First-principles data

compound  space group  theory  result
double perovskite Sr2AlTaO6  Fm-3m  r²SCAN  per-axis rms displacement of Sr atoms from equilibrium at 0 K 0.039 Å; per-axis rms displacement of Al atoms from equilibrium at 0 K 0.042 Å; per-axis rms displacement of Ta atoms from equilibrium at 0 K 0.025 Å; per-axis rms displacement of O atoms from equilibrium at 0 K 0.056 Å
HoCr2Si2  I4/mmm  r²SCAN  per-axis rms displacement of Ho atoms from equilibrium at 0 K 0.032 Å; per-axis rms displacement of Cr atoms from equilibrium at 0 K 0.042 Å; per-axis rms displacement of Si atoms from equilibrium at 0 K 0.047 Å
Co2CaSi2  No. 139  r²SCAN  per-axis rms displacement of Ca atoms from equilibrium at 0 K 0.047 Å; per-axis rms displacement of Co atoms from equilibrium at 0 K 0.038 Å; per-axis rms displacement of Si atoms from equilibrium at 0 K 0.046 Å
Sr3SiO5  P4/ncc  r²SCAN  per-axis rms displacement of Sr atoms from equilibrium at 0 K 0.041 Å; per-axis rms displacement of Si atoms from equilibrium at 0 K 0.041 Å; per-axis rms displacement of O atoms from equilibrium at 0 K 0.063 Å
FeScF6  R-3  r²SCAN+U  per-axis rms displacement of Fe atoms from equilibrium at 0 K 0.040 Å; per-axis rms displacement of Sc atoms from equilibrium at 0 K 0.042 Å; per-axis rms displacement of F atoms from equilibrium at 0 K 0.067 Å
Sc2GeTe4  No. 12  r²SCAN+rVV10  per-axis rms displacement of Sc atoms from equilibrium at 0 K 0.051 Å; per-axis rms displacement of Ge atoms from equilibrium at 0 K 0.055 Å; per-axis rms displacement of Te atoms from equilibrium at 0 K 0.040 Å
Hf4TiC5  I4/m  r²SCAN  per-axis rms displacement of Hf atoms from equilibrium at 0 K 0.025 Å; per-axis rms displacement of Ti atoms from equilibrium at 0 K 0.038 Å; per-axis rms displacement of C atoms from equilibrium at 0 K 0.051 Å
ZnCdGe2P4  No. 82  r²SCAN  per-axis rms displacement of Cd atoms from equilibrium at 0 K 0.042 Å; per-axis rms displacement of Zn atoms from equilibrium at 0 K 0.047 Å; per-axis rms displacement of Ge atoms from equilibrium at 0 K 0.040 Å; per-axis rms displacement of P atoms from equilibrium at 0 K 0.048 Å